First-principles data

crystal & symmetry & system & theory & result \\
\hline
Al2 Hf1 Pd4 Ti1 & #187 & (11-20) slab, t_film = 4.2 Å & PBEsol & surface energy γ 1.86 J/m^2 \\
Fe8 Mn1 & #139 & (1 1 0) slab, t_film = 17.7 Å & PBEsol & electronic DOS in a window of about ±0.2 eV centered on the Fermi energy 1.114 states/eV per atom; spin polarization near the Fermi level 33.49 %; largest atomic spin magnetic moment 2.418 μB \\
Al5 Cu1 Ti1 & #160 & Zn_Al defect (site 4 of 5), 1 in every 20 substituted & HSEsol & electronic DOS in a window of about ±0.4 eV centered on the Fermi energy 0.464 states/eV per atom \\
Pd14SnSb & P4/mmm & - & PBEsol & electronic DOS in a window of about ±0.4 eV centered on the Fermi energy 1.041 states/eV per atom \\